DFT results

MgPd3P (P-1)
functional: r2SCAN meta-GGA
DOS within ~0.4 eV of EF: 0.392 states/eV per atom

Cu2NiZnTe4 (I-42m), Ag_Cu, 1 out of 8
functional: r2SCAN meta-GGA
substitution energy E_sub: 0.23 eV

TaRh2 (Cmmm), (010) facet, 11.9 Å thin film
functional: optB88-vdW
surface energy: 2.91 J m⁻²

YAl (Pm-3m), (110) facet, 12.6 Å thin film
functional: r²SCAN+rVV10
vacuum work function: 3.58 eV

YAu2Al2 (I4/mmm)
functional: r2SCAN meta-GGA
DOS within ~0.2 eV of EF: 0.446 states/eV per atom

ZnGaSnSb3 (Imm2), neutral Sn_Ga, 30-atom cell, chemical potentials of the pure elements
functional: DFT (PBEsol)
remark: doubtful
formation energy E_f: 0.57 eV

Ge18S18AsSe17, sheet
functional: HSE06 hybrid DFT
remark: doubtful
vacuum work function: 3.75 eV

HfZrVTe6 (Cm)
functional: DFT-LDA
total magnetic moment per atom: 0.17 μB/atom

CaIr2GaSi (P4/nmm), (100) facet, 6.2 Å thin film
functional: SCAN+rVV10
vacuum work function: 4.42 eV

LaFeSn3 (I4mm), (100) surface, 4.7 Å film
functional: HSE06 hybrid DFT
total magnetic moment per atom: 0.60 μB/atom

SrSnP2O8 (P-3), neutral O vacancy (2-fold site), 36-atom cell, from the pure elements
functional: DFT (PBEsol)
formation energy E_f: 3.70 eV

YSc2N (R-3m)
functional: r²SCAN+D3(BJ)+SOC
DOS within ~0.2 eV of EF: 1.151 states/eV per atom
average Fermi velocity: 1.922 10⁵ m/s

In4NP2As (Pmm2), S_N, 1 out of 4
functional: r2SCAN meta-GGA
DOS within ~0.4 eV of EF: 0.108 states/eV per atom

W3Mo3Al2 (R32), Ga_Al, 1 out of 8
functional: MACE-MPA-0 (machine-learned potential)
substitution energy E_sub: 0.37 eV

Y2SiSe (R-3m), (10-10) surface, 4.7 Å film
functional: DFT (PBEsol)
DOS within ~0.2 eV of EF: 0.770 states/eV per atom

Nb2Pd9In (P4/mmm)
functional: r2SCAN meta-GGA
cell parameter a: 3.954 Å
c-axis lattice parameter: 11.95 Å